Simulation summary

Q: What does PBEsol give for Sc2TmO4I [P4/mmm, no. 123]?
A: The calculated energy band gap is 0.00 eV.